We ran the study of a defect (r2SCAN, against HSE06's band edges) on fluorine on the oxygen site in Rb2Si3B2O10 (Cc) and found that its defect formation enthalpy at mid-gap EF under the growth conditions most favourable to the defect is 0.25 eV.

When P on S's site in CuTaS3 (Pnma) is calculated with the study of a defect (r2SCAN, against HSE06's band edges), the defect formation enthalpy at mid-gap EF under the growth conditions most favourable to the defect is 1.59 eV.